We ran BEEF-vdW on MnPd3Au2Ni6 in Pmm2 (remark: doubtful: it includes the strain energy of another functional's geometry) and found that its enthalpy of mixing ΔH_mix from the Pmm2 end members MnPd5Ni6 and MnAu5Ni6 is -0.199 meV atom⁻¹.